{"formula": "cubic double perovskite Sr2AlNbO6", "case": "uniaxial strain ε = +1.6% along [110]", "xc": "AM05", "average high-frequency dielectric constant": 4.630, "long-wavelength refractive index n∞ averaged over polarisation directions": 2.152}
{"formula": "CdZn3STe3", "sg": "R3m, no. 160", "xc": "DFT-PBEsol", "remark": "doubtful", "average high-frequency dielectric constant": 8.823, "long-wavelength refractive index n∞ averaged over polarisation directions": 2.970}
{"formula": "HfZr3O8", "sg": "Pm", "xc": "r2SCAN+D3(BJ)", "average high-frequency dielectric constant": 5.651, "long-wavelength refractive index n∞ averaged over polarisation directions": 2.377}
{"formula": "scheelite-type ScVO4", "sg": "I41/a", "xc": "DFT (LDA)", "average high-frequency dielectric constant": 6.226, "long-wavelength refractive index n∞ averaged over polarisation directions": 2.495, "optical anisotropy Δn (ne − no)": -0.170}
{"formula": "Fr2Se2S", "sg": "Cmc21", "xc": "DFT (r2SCAN)", "average high-frequency dielectric constant": 3.902, "long-wavelength refractive index n∞ averaged over polarisation directions": 1.975}
{"formula": "BeInAlSe4", "sg": "I-4, no. 82", "xc": "DFT-PBEsol", "average high-frequency dielectric constant": 7.130, "long-wavelength refractive index n∞ averaged over polarisation directions": 2.670}
{"formula": "Mg2CdZnSe2S2", "sg": "Amm2, no. 38", "xc": "r2SCAN+D3(BJ)-ATM", "average high-frequency dielectric constant": 4.884, "long-wavelength refractive index n∞ averaged over polarisation directions": 2.210}
{"formula": "CsAuC2", "sg": "P4_2/mmc, no. 131", "xc": "DFT (LDA)", "average high-frequency dielectric constant": 3.833, "long-wavelength refractive index n∞ averaged over polarisation directions": 1.958, "optical anisotropy Δn (ne − no)": -0.416}
{"formula": "CsPbBr3", "sg": "I4/mcm, no. 140", "case": "(110) biaxial strain, ε = +0.8%", "xc": "DFT (r2SCAN)", "average high-frequency dielectric constant": 3.992, "long-wavelength refractive index n∞ averaged over polarisation directions": 1.998}
{"formula": "rock-salt SrPo", "xc": "DFT (r2SCAN)", "average high-frequency dielectric constant": 6.104, "long-wavelength refractive index n∞ averaged over polarisation directions": 2.471, "optical anisotropy Δn (ne − no)": 0.000}
{"formula": "Ba2PdO4", "sg": "Cmmm, no. 65", "xc": "DFT (r2SCAN)", "remark": "doubtful", "average high-frequency dielectric constant": 4.840, "long-wavelength refractive index n∞ averaged over polarisation directions": 2.200}
{"formula": "In2Al2PSbAs2", "sg": "Pm, no. 6", "xc": "DFT-PBEsol", "remark": "doubtful", "average high-frequency dielectric constant": 13.18, "long-wavelength refractive index n∞ averaged over polarisation directions": 3.630}
{"formula": "BaSrSn2Te4", "sg": "P2/m, no. 10", "xc": "DFT-PBEsol", "remark": "doubtful", "average high-frequency dielectric constant": 11.74, "long-wavelength refractive index n∞ averaged over polarisation directions": 3.427}
{"formula": "SrAg2Se2", "sg": "P-3m1, no. 164", "xc": "AK13", "average high-frequency dielectric constant": 5.896, "long-wavelength refractive index n∞ averaged over polarisation directions": 2.428}
{"formula": "BaSr3I4Br4", "sg": "Pm, no. 6", "xc": "DFT-PBEsol", "average high-frequency dielectric constant": 4.386, "long-wavelength refractive index n∞ averaged over polarisation directions": 2.094}
{"formula": "CsRb3C4N4", "sg": "Fmm2, no. 42", "xc": "DFT-PBEsol", "average high-frequency dielectric constant": 2.138, "long-wavelength refractive index n∞ averaged over polarisation directions": 1.462}